DFT results

1. isolated Mo adatom on Ta(110) whose top layer contains Mn at a fraction of 1/4: r²SCAN+rVV10 (remark: not checked against measurements; the clean slab's structure differs between functionals; the added element's arrangement is assumed) activation energy for adatom hopping along the easiest direction 1.292 eV, exchange-mechanism migration barrier of the adatom at the surface 0.814 eV
2. a single Pt adatom on Cu(100) under 3% of biaxial tension: DFT (PBEsol) (remark: not checked against measurements) activation energy for adatom hopping along the easiest direction 1.115 eV, exchange-mechanism migration barrier of the adatom at the surface 0.491 eV
3. one adsorbed Ta atom on a (111)-oriented Au substrate compressed by 1.5% along both in-plane directions: r²SCAN+rVV10 (remark: not checked against measurements; the adatom is metastable, as it's lower once it enters or rearranges the surface) activation energy for adatom hopping along the easiest direction 0.049 eV, exchange-mechanism migration barrier of the adatom at the surface 0.054 eV
4. one Ti atom adsorbed on the Rh(111) slab with an applied equibiaxial tensile strain of 3%: r²SCAN+rVV10 (remark: not checked against measurements; the slab's magnetism may be an artefact) activation energy for adatom hopping along the easiest direction 0.314 eV
5. Ir monomer on Pd(100): r²SCAN+rVV10 (remark: this method missed its lab check on barriers; the slab's magnetism may be an artefact) activation energy for adatom hopping along the easiest direction 1.292 eV, exchange-mechanism migration barrier of the adatom at the surface 0.504 eV